{"compound": "W replacing Zn, plus added H, near the interface of an amorphous Al2O3 layer on amorphous InGaZn4O7", "system": "2.7 Å from interface 1 on the amorphous InGaZn4O7 side", "method": "HSE06", "remark": "one site in one model; includes a wider rearrangement of the stack; an unsure charge correction; not checked against measurements", "energy to release H to an interstitial site 6.9 Å into amorphous InGaZn4O7, Fermi level at the VBM of amorphous InGaZn4O7 [eV]": -0.32, "hydrogen binding energy with respect to interstitial H 6.9 Å into amorphous InGaZn4O7 (positive = bound), Fermi level in the middle of the amorphous InGaZn4O7 band gap [eV]": -0.32, "binding energy (positive if bound) relative to interstitial H 6.9 Å into the amorphous InGaZn4O7, Fermi level at the CBM of amorphous InGaZn4O7 [eV]": -0.32}